V₅RhPt₄ (P4/mmm, No. 123), Zn incorporated on the Pt sublattice (Zn_{Pt}) (site 1 of 2), 25% Zn-doped
functional: DFT-PBEsol
density of states N(E) averaged over approximately E_F ± 0.4 eV: 0.845 states/eV per atom

Ta₂O₅ (C2/m, No. 12)
functional: DFT-HSE06
unit cell dimension a: 8.612 Å
unit-cell parameter b: 6.676 Å
mass per unit volume: 5.810 g/cm³
avg. NN distance r_NN: 1.870 Å
lattice parameter β (conventional cell): 131.7 °
average distance from Ta to its 5 nearest neighbors: 1.924 Å
experiment: Ta2O5 (tetragonal (high)): density 8.5 g/cm³

In₂Ga₂STe₅ (Cm, No. 8), (010) surface, 6.2 Å thin film
functional: HISS
remark: doubtful: the cells may differ in a second way, such as a distortion that only some of them made, so their differences needn't come from the stated change
IP: 6.06 eV

ScHf₃Pt₂ (Pmc2₁, No. 26)
functional: DFT-PBEsol
remark: without LO-TO splitting
highest Γ-point phonon frequency: 240 cm^-1

NbMo₂RuN₄ (P3m1, No. 156), neutral antisite Ru on the Mo sublattice (RuMo) (site 2 of 2), 32-atom supercell
functional: DFT-r2SCAN
mean radial shift ⟨Δr⟩ of the defect's first neighbours (negative if inward): 0.045 Å
maximum host-atom displacement Δr_max: 0.242 Å

CoNi₂Al₂ (I4/mmm, No. 139), (001) surface, 7.2 Å thin film
functional: DFT-r2SCAN
vacuum work function: 4.72 eV

Mg₅Pt₆Al (Immm, No. 71), neutral missing Mg atom (VMg) (site 1 of 3), 24-atom simulation cell, with respect to the elemental phases
functional: r2SCAN+SOC
remark: doubtful: it includes the strain energy of another functional's geometry
E_f: 2.28 eV

HfCo6Zn5, (010) film, about 12 Å thick ({110} on the underlying cubic axes), with Li for the outermost Zn
functional: N12
density of states N(E) averaged over approximately E_F ± 0.2 eV: 0.920 states/eV per atom
DOS spin polarization near E_F: -38.08 %
largest single-site spin moment (m_max): 1.121 μ_B

BaHgSnS₄ (Ama2, No. 40), neutral missing Hg atom (VHg), 28-atom simulation cell, with respect to the elemental phases
functional: PET-OMat-S (machine-learned potential)
E_f: 2.65 eV

LaSc₂Al₂ (P4/mbm, No. 127), (100) surface, 4.3 Å thin film
functional: DFT-r2SCAN
vacuum work function: 3.82 eV

PdAgZn₂ (Fm3̄m, No. 225), (110) surface, 4.3 Å thin film
functional: MACE-MPA-0 (machine-learned potential)
γ_surf: 0.83 J/m²

LaBiO₂Se (P2₁/m, No. 11)
functional: DFT-HSE06
ΔE_f: -2.07 eV/atom

HfTi₂Al₂ (P4/mbm, No. 127), (100) surface, 11.1 Å thin film
functional: optB88-vdW
vacuum work function: 4.08 eV

HfPd₆Zn₅ (Cmmm, No. 65)
functional: DFT-r2SCAN
density of states N(E) averaged over approximately E_F ± 0.4 eV: 0.312 states/eV per atom

Hf₅ZrCoIn₂ (Amm2, No. 38)
functional: PET-OMat-S (machine-learned potential)
transverse elastic wave velocity in the polycrystal: 2.117 km/s
θ_D from elastic constants: 254.8 K

TaMo2Si4 (Amm2)
functional: DFT-PBEsol
volume per atom: 14.0 Å³ per atom

Hg₂GeSiP₄ (I4̄, No. 82), Te incorporated on the P sublattice (TeP), 1 out of 20
functional: PET-MAD-S 1.6 (machine-learned potential)
substitution energy: 0.53 eV

Ti4CuBi2 (C2/c), neutral Bi vacancy, 28-atom cell
functional: r2SCAN+rVV10
density of states N(E) averaged over approximately E_F ± 0.4 eV: 1.241 states/eV per atom

PtPdTe3S (P3m1), sheet, 1 layer
functional: HSE06+D3(BJ)
calculated VBM–CBM gap: 0.00 eV

CuAl2-type AgIn₂, Ru incorporated on the In sublattice (RuIn), 6.25% Ru-doped
functional: DFT-r2SCAN
density of states N(E) averaged over approximately E_F ± 0.4 eV: 0.409 states/eV per atom

La6RhSn2 (P-62m), (10-10) surface, 7.3 Å film
functional: SOGGA
density of states N(E) averaged over approximately E_F ± 0.2 eV: 1.191 states/eV per atom

CoNi₃ (Imm2, No. 44), (100) surface, 7.3 Å thin film
functional: DFT-PBEsol
γ_surf: 2.79 J/m²

Sc2Br2Cl (C2/m), neutral Sc interstitial, 30-atom cell
functional: r2SCAN+D3(BJ)
largest single-site spin moment (m_max): 0.071 μ_B

WAs₂ (C2/m, No. 12), (010) surface, 8.2 Å thin film
functional: DFT-PBEsol
γ_surf: 1.58 J/m²